DFT results

crystal; symmetry; theory; result
BaMo2O3(PO4)(P2O7); Cc; r2SCAN+U; "density-of-states mass of conduction electrons 7.1 m0; effective density of states at the conduction band edge at 300 K 4.7e+20 cm⁻³; energy of the next same-spin conduction band above the lowest conduction band 0.00 eV; ΔE from CBM to opposite-spin CBM 0.10 eV; hole mass 2.3 m0; effective hole mass for density of states calculations 1.6 m0"
rhombohedral K6PuO6; R-3; r2SCAN meta-GGA; "density-of-states mass of conduction electrons 21 m0; effective density of states at the conduction band edge at 300 K 2.4e+21 cm⁻³; energy of the next same-spin conduction band above the lowest conduction band 0.00 eV; ΔE from CBM to opposite-spin CBM 0.64 eV; effective hole mass for density of states calculations 14 m0; effective density of states in the valence band at 300 K 1.3e+21 cm⁻³"
tetragonal Fr2TlNbO4; I-4; r2SCAN meta-GGA; "density-of-states mass of conduction electrons 1.0 m0; effective density of states at the conduction band edge at 300 K 2.7e+19 cm⁻³; E_CB2 − E_CB1 2.09 eV; hole mass 6.1 m0; effective hole mass for density of states calculations 15 m0; effective density of states in the valence band at 300 K 1.5e+21 cm⁻³"
monoclinic C16H16ClNO4; Cc; r2SCAN+rVV10; "density-of-states mass of conduction electrons 13 m0; effective density of states at the conduction band edge at 300 K 1.2e+21 cm⁻³; E_CB2 − E_CB1 0.00 eV; hole mass 14 m0; effective hole mass for density of states calculations 8.9 m0; effective density of states in the valence band at 300 K 6.7e+20 cm⁻³"